Task: estimate the transition-state theory on ωB97M(2)//PBE0-D3(BJ) with Lindemann falloff result for the gas-phase reaction Co(Me-amd)2 → Co(Me-amd)(CH3) + CH3NCNCH3 (Me-amd: N,N'-dimethylacetamidinate) (remark: the same calculation in ωB97M-V missed its lab check on main-group rates; the saddle lies below the separated products; a ground state's spin is unsure; a bond opens before this saddle, over an unknown barrier).
Answer: common logarithm of an upper bound to k in s⁻¹ at 300 °C, N2 bath gas at 100 Pa -7.9

Task: estimate the transition-state theory on ωB97M-V//PBE0-D3(BJ) with Lindemann falloff result for the gas-phase reaction Al(iPr-amd)I2 → AlHI2 + CH3CH(CH3)NC(CH3)NC(CH3)CH3 (iPr-amd: N,N'-diisopropylacetamidinate) (remark: this method missed its lab check on main-group rates; the saddle lies below the separated products; a bond opens before this saddle, over an unknown barrier).
Answer: common logarithm of an upper bound to k in s⁻¹ at 300 °C, N2 bath gas at 100 Pa -8.0

Q: What does a collision-limit estimate on CCSD(T)//PBE0-D3(BJ) with Lindemann falloff give for the gas-phase reaction CH2ICHO → CH2CHO + I (remark: not checked against measurements)?
A: The common logarithm of an upper bound to k in s⁻¹ at 300 °C, N2 bath gas at 100 Pa is -3.8.

Q: What does a collision-limit estimate on CCSD(T)//PBE0-D3(BJ) with Lindemann falloff give for the gas-phase reaction cyclo[CH2CH2CH2CH2CH2CH2CHCH] → cyclo[CH2CH2CH2CH2CH2CHCHCH] + H (remark: not checked against measurements; the program warned about an electronic state)?
A: The common logarithm of an upper bound to k in s⁻¹ at 300 °C, N2 bath gas at 100 Pa is -15.3.

Task: estimate the a collision-limit estimate on PBE0-D3(BJ) with Lindemann falloff result for the gas-phase reaction CH3NCO → CH3 + NCO (remark: not checked against measurements).
Answer: common logarithm of an upper bound to k in s⁻¹ at 300 °C, N2 bath gas at 100 Pa -17.9

Task: estimate the a collision-limit estimate on PBE0-D3(BJ) with Lindemann falloff result for the gas-phase reaction RhF3 → RhF2 + F (remark: not checked against measurements).
Answer: common logarithm of an upper bound to k in s⁻¹ at 300 °C, N2 bath gas at 100 Pa -9.8

Task: estimate the a collision-limit estimate on PBE0-D3(BJ) with Lindemann falloff result for the gas-phase reaction AlH2(EtCp) → AlH(EtCp) + H (remark: not checked against measurements).
Answer: common logarithm of an upper bound to k in s⁻¹ at 300 °C, N2 bath gas at 100 Pa -12.2

Q: What does a collision-limit estimate on PBE0-D3(BJ) with Lindemann falloff give for the gas-phase reaction CH3CHCHCCH → CH2CHCHCCH + H (remark: not checked against measurements)?
A: The common logarithm of an upper bound to k in s⁻¹ at 300 °C, N2 bath gas at 100 Pa is -13.4.

Q: What does a collision-limit estimate on ωB97M-V//PBE0-D3(BJ) with Lindemann falloff give for the gas-phase reaction Al(N(CH3)2)(CH3)2 → Al(CH3N)(CH3)2 + CH3 (remark: not checked against measurements)?
A: The common logarithm of an upper bound to k in s⁻¹ at 300 °C, N2 bath gas at 100 Pa is -13.5.

Q: What does a collision-limit estimate on ωB97M(2)//PBE0-D3(BJ) with Lindemann falloff give for the gas-phase reaction SiI3OH → SiI2OH + I (remark: not checked against measurements)?
A: The common logarithm of an upper bound to k in s⁻¹ at 300 °C, N2 bath gas at 100 Pa is -9.9.

Task: estimate the a collision-limit estimate on r2SCAN-D4//PBE0-D3(BJ) with Lindemann falloff result for the gas-phase reaction SiH3CH3 → SiH2CH3 + H (remark: not checked against measurements).
Answer: common logarithm of an upper bound to k in s⁻¹ at 300 °C, N2 bath gas at 100 Pa -16.4

Q: What does a collision-limit estimate on PBE0-D3(BJ) with Lindemann falloff give for the gas-phase reaction AlH(CH3)F → Al(CH3)F + H (remark: not checked against measurements)?
A: The common logarithm of an upper bound to k in s⁻¹ at 300 °C, N2 bath gas at 100 Pa is -14.1.

Task: estimate the a collision-limit estimate on r2SCAN-D4//PBE0-D3(BJ) with Lindemann falloff result for the gas-phase reaction BH2N(C(CH3)(NCH3))(CH3) → BH2N(C(CH3)(N))(CH3) + CH3 (remark: not checked against measurements).
Answer: common logarithm of an upper bound to k in s⁻¹ at 300 °C, N2 bath gas at 100 Pa -8.7

Q: What does a collision-limit estimate on r2SCAN-D4//PBE0-D3(BJ) with Lindemann falloff give for the gas-phase reaction Ru(CH2CHCHCH2)(PhEt) → Ru(PhEt) + CH2CHCHCH2 (PhEt: ethylbenzene) (remark: not checked against measurements; the products need a change of spin)?
A: The common logarithm of an upper bound to k in s⁻¹ at 300 °C, N2 bath gas at 100 Pa is -12.1.

Q: What does a collision-limit estimate on r2SCAN-D4//PBE0-D3(BJ) with Lindemann falloff give for the gas-phase reaction Ni(CH2CHCH2)2 → Ni(CH2CHCH2) + CH2CHCH2 (remark: not checked against measurements)?
A: The common logarithm of an upper bound to k in s⁻¹ at 300 °C, N2 bath gas at 100 Pa is -11.8.

Task: estimate the a collision-limit estimate on ωB97M(2)//PBE0-D3(BJ) with Lindemann falloff result for the gas-phase reaction MoCl4 → MoCl3 + Cl (remark: not checked against measurements).
Answer: common logarithm of an upper bound to k in s⁻¹ at 300 °C, N2 bath gas at 100 Pa -14.1

Task: estimate the a collision-limit estimate on r2SCAN-D4//PBE0-D3(BJ) with Lindemann falloff result for the gas-phase reaction Rh(cod)Cp → Rh(cod) + Cp (cod: 1,5-cyclooctadiene) (remark: not checked against measurements).
Answer: common logarithm of an upper bound to k in s⁻¹ at 300 °C, N2 bath gas at 100 Pa -14.3

Task: estimate the a collision-limit estimate on CCSD(T)//PBE0-D3(BJ) with Lindemann falloff result for the gas-phase reaction CH3N(CH3)CHCH2 → CH3NCHCH2 + CH3 (remark: not checked against measurements).
Answer: common logarithm of an upper bound to k in s⁻¹ at 300 °C, N2 bath gas at 100 Pa -7.3

Task: estimate the a collision-limit estimate on ωB97M-V//PBE0-D3(BJ) with Lindemann falloff result for the gas-phase reaction Al(C2H5)2Br → Al(C2H5)2 + Br (remark: not checked against measurements).
Answer: common logarithm of an upper bound to k in s⁻¹ at 300 °C, N2 bath gas at 100 Pa -23.5

Task: estimate the a collision-limit estimate on ωB97M-V//PBE0-D3(BJ) with Lindemann falloff result for the gas-phase reaction SiCl3OCH(CH3)2 → SiCl3OCHCH3 + CH3 (remark: not checked against measurements).
Answer: common logarithm of an upper bound to k in s⁻¹ at 300 °C, N2 bath gas at 100 Pa -14.2

Task: estimate the a collision-limit estimate on ωB97M(2)//PBE0-D3(BJ) with Lindemann falloff result for the gas-phase reaction Al(iPr-amd)I2 → Al(iPr-amd)I + I (iPr-amd: N,N'-diisopropylacetamidinate) (remark: not checked against measurements).
Answer: common logarithm of an upper bound to k in s⁻¹ at 300 °C, N2 bath gas at 100 Pa -16.4

Q: What does a collision-limit estimate on PBE0-D3(BJ) with Lindemann falloff give for the gas-phase reaction CH3C(CH2)NC(CH3)NC(CH3)CH3 → CH3C(CH2)NCNC(CH3)CH3 + CH3 (remark: not checked against measurements)?
A: The common logarithm of an upper bound to k in s⁻¹ at 300 °C, N2 bath gas at 100 Pa is -9.9.

Task: estimate the transition-state theory on ωB97M(2)//PBE0-D3(BJ) with Lindemann falloff result for the gas-phase reaction Mo(acac)3 → Mo(acac)2(CH3) + CH3C(O)CHCO (acac: acetylacetonate) (remark: the same calculation in ωB97M-V missed its lab check on main-group rates; the saddle lies below the separated products; a bond opens before this saddle, over an unknown barrier).
Answer: common logarithm of an upper bound to k in s⁻¹ at 300 °C, N2 bath gas at 100 Pa -10.4

Task: estimate the a collision-limit estimate on r2SCAN-D4//PBE0-D3(BJ) with Lindemann falloff result for the gas-phase reaction MoF6 → MoF5 + F (remark: not checked against measurements).
Answer: common logarithm of an upper bound to k in s⁻¹ at 300 °C, N2 bath gas at 100 Pa -18.2

Q: What does a collision-limit estimate on CCSD(T)//PBE0-D3(BJ) with Lindemann falloff give for the gas-phase reaction Al(N(CH3)2)2(hfac) → Al(N(CH3)2)(hfac) + N(CH3)2 (hfac: hexafluoroacetylacetonate) (remark: not checked against measurements)?
A: The common logarithm of an upper bound to k in s⁻¹ at 300 °C, N2 bath gas at 100 Pa is -6.8.

Q: What does transition-state theory on PBE0-D3(BJ) with Lindemann falloff give for the gas-phase reaction Al(CH3CH(CH2)CH3)2Cp → Al(CH3CH(CH2)CH3)(CH3)Cp + CH3CHCH2 (remark: the same calculation in ωB97M-V missed its lab check on main-group rates; a bond opens before this saddle, over an unknown barrier)?
A: The common logarithm of an upper bound to k in s⁻¹ at 300 °C, N2 bath gas at 100 Pa is -3.4.

Task: estimate the a collision-limit estimate on r2SCAN-D4//PBE0-D3(BJ) with Lindemann falloff result for the gas-phase reaction AlHBr2 → AlBr2 + H (remark: not checked against measurements).
Answer: common logarithm of an upper bound to k in s⁻¹ at 300 °C, N2 bath gas at 100 Pa -16.9

Q: What does a collision-limit estimate on ωB97M(2)//PBE0-D3(BJ) with Lindemann falloff give for the gas-phase reaction MoOBr3 → MoBr3 + O (remark: not checked against measurements)?
A: The common logarithm of an upper bound to k in s⁻¹ at 300 °C, N2 bath gas at 100 Pa is -39.6.

Q: What does a collision-limit estimate on ωB97M-V//PBE0-D3(BJ) with Lindemann falloff give for the gas-phase reaction SiCl3N(C(CH3)(NCH3))(CH3) → SiCl3N(C(CH3)(N))(CH3) + CH3 (remark: not checked against measurements)?
A: The common logarithm of an upper bound to k in s⁻¹ at 300 °C, N2 bath gas at 100 Pa is -13.4.

Task: estimate the a collision-limit estimate on r2SCAN-D4//PBE0-D3(BJ) with Lindemann falloff result for the gas-phase reaction cyclo[C(CH3)(SiH3)CHCHCHCH] → cyclo[C(SiH3)CHCHCHCH] + CH3 (remark: not checked against measurements).
Answer: common logarithm of an upper bound to k in s⁻¹ at 300 °C, N2 bath gas at 100 Pa -5.1

Q: What does a collision-limit estimate on PBE0-D3(BJ) with Lindemann falloff give for the gas-phase reaction CH3NC(CH3)NCH2 → CH3C(N)NCH2 + CH3 (remark: not checked against measurements)?
A: The common logarithm of an upper bound to k in s⁻¹ at 300 °C, N2 bath gas at 100 Pa is -9.6.

Q: What does a collision-limit estimate on ωB97M-V//PBE0-D3(BJ) with Lindemann falloff give for the gas-phase reaction CH3CH2CH2CH3 → 2 C2H5 (remark: not checked against measurements)?
A: The common logarithm of an upper bound to k in s⁻¹ at 300 °C, N2 bath gas at 100 Pa is -12.6.